## MgPb2SSe2 (Imm2), (010) surface, 5.9 Å film
HISS results
remark: doubtful: it includes the strain energy of another functional's geometry
surface energy γ: 0.1 J/m2

## TiTa6W5 (Immm), (001)-oriented surface, 20.5 Å slab
EAM (force field) results
surface energy γ: 2.3 J/m2

## ScMnRh2 (Fm-3m), (110) surface, 6.5 Å film
GGA-PBEsol results
surface energy γ: 2.0 J/m2

## InSn (I4_1/amd), (110)-oriented surface, 5.1 Å slab
PET-OMat-S (machine-learned potential) results
surface energy γ: 0.4 J/m2

## Sc2Zr2O7 (C2/m), (110)-oriented surface, 5.3 Å slab
HSE06 results
surface energy γ: 1.0 J/m2

## CdHgZnSe3 (Cm), (010)-oriented surface, 4.2 Å slab
r²SCAN+SOC results
remark: doubtful: it includes the strain energy of another functional's geometry
surface energy γ: 0.3 J/m2

## NbIr5Ga4 (P4/mmm), (110)-oriented surface, 8.3 Å slab
SevenNet-l3i5 (machine-learned potential) results
surface energy γ: 1.6 J/m2

## W2MoGe2Si4 (I4mm), (110)-oriented surface, 4.6 Å slab
SevenNet-l3i5 (machine-learned potential) results
surface energy γ: 1.2 J/m2

## Ca2AsH (P4/nmm), (100)-oriented surface, 4.4 Å slab
SCAN+rVV10 results
remark: doubtful: it includes the strain energy of another functional's geometry
surface energy γ: 0.6 J/m2

## Y5PtSe4 (I4/mmm), (100)-oriented surface, 8.0 Å slab
HSE06 results
remark: doubtful: it includes the strain energy of another functional's geometry
surface energy γ: 1.0 J/m2

## β-FeB (Pnma), (001) surface, 5.9 Å film
r²SCAN results
remark: doubtful: it includes the strain energy of another functional's geometry
surface energy γ: 2.4 J/m2

## LiMoOsAl (F-43m), (110)-oriented surface, 6.4 Å slab
vdW-DF-cx results
remark: doubtful: it includes the strain energy of another functional's geometry
surface energy γ: 2.7 J/m2

## cadmium monosulfide (CdS) (P4_2/mnm), (110)-oriented surface, 12.5 Å slab
Stillinger-Weber (force field) results
surface energy γ: 0.9 J/m2

## Hf2Ge (I4/mcm), (101)-oriented surface, 8.2 Å slab
MS-B86bl results
remark: doubtful: it includes the strain energy of another functional's geometry
surface energy γ: 2.1 J/m2

## Ti2ZnAl3 (P6_3/mmc), (10-10)-oriented surface, 8.9 Å slab
GGA-PBEsol results
surface energy γ: 1.8 J/m2

## La6In2Sb (P-62m), (10-10)-oriented surface, 15.1 Å slab
r²SCAN results
surface energy γ: 0.9 J/m2

## TiAl2 (I4_1/amd), (001)-oriented surface, 18.1 Å slab
r²SCAN results
surface energy γ: 1.7 J/m2

## Ti6CN3 (P21/m), (100) surface, 8.0 Å film
GGA-PBEsol results
surface energy γ: 2.7 J/m2

## CaPd2Au4 (I4/mmm), (101) surface, 8.4 Å film
PET-MAD-S 1.6 (machine-learned potential) results
surface energy γ: 1.1 J/m2

## K2TlCl3 (Immm), (001)-oriented surface, 13.3 Å slab
rVV10+SOC results
surface energy γ: 0.4 J/m2

## Rb2TiBr4I2 (C2/m), (010)-oriented surface, 3.7 Å slab
HSE06 results
surface energy γ: 0.1 J/m2

## GaB2P3 (Imm2), (100) surface, 8.4 Å film
HSE06 results
surface energy γ: 1.2 J/m2

## Ta4CoSi (P4/mcc), (101) surface, 3.9 Å film
SevenNet-l3i5 (machine-learned potential) results
surface energy γ: 2.2 J/m2

## Ti4RuCoCu2 (P4mm), (110)-oriented surface, 4.3 Å slab
r²SCAN results
remark: doubtful: it includes the strain energy of another functional's geometry
surface energy γ: 2.0 J/m2

## PuRu2Si2 (I4/mmm), (100)-oriented surface, 6.1 Å slab
PET-OMat-S (machine-learned potential) results
surface energy γ: 2.3 J/m2

## IrRh3 (Pm-3m), (111)-oriented surface, 6.6 Å slab
HSE12s results
remark: doubtful: it includes the strain energy of another functional's geometry
surface energy γ: 2.3 J/m2

## TaNbNi (Fmmm), (110) surface, 4.2 Å film
GGA-PBEsol results
surface energy γ: 2.7 J/m2

## CsLiI2 (P4/nmm), (100) surface, 11.0 Å film
HSE06 results
surface energy γ: 0.1 J/m2

## TiMo2 (I4/mmm), (110)-oriented surface, 6.6 Å slab
MACE-MPA-0 (machine-learned potential) results
surface energy γ: 2.6 J/m2

## In5As2Sb3 (Cm), (010)-oriented surface, 9.0 Å slab
SevenNet-l3i5 (machine-learned potential) results
surface energy γ: 0.3 J/m2

## HfZrAg2 (P4mm), (110)-oriented surface, 12.1 Å slab
r²SCAN+SOC results
remark: doubtful: it includes the strain energy of another functional's geometry
surface energy γ: 1.7 J/m2

## Ba2Mn3As2O2 (I4/mmm), (100)-oriented surface, 5.9 Å slab
GGA-PBEsol results
remark: not the ground state
surface energy γ: 1.1 J/m2